- TaO4Cl (space group No. 5): r2SCAN+rVV10 average volume per atom 15.1 Å³ per atom